Simulation summary

According to r²SCAN, solute Sn at a Σ = 3 (110) twist boundary in BCC Mo (substituting on the most compressed Mo site, one solute atom per 0.84 nm²) (remark: this method missed its lab check) has a segregation energy from a substitutional site in bulk Mo (negative if bound) of 0.12 eV.

According to r²SCAN, Sn at the Mo(001)/TiN(001) coincidence interface (substituting for Mo 2.9 Å from the interface plane, one solute atom per 0.79 nm², matched at 8:9 surface cells, rotated by 45°, TiN strained by -0.7% and -0.7%) (remark: not checked against measurements; an idealized interface, with no sites tried inside the TiN) has a segregation energy from a substitutional site in bulk Mo (negative if bound) of -0.41 eV.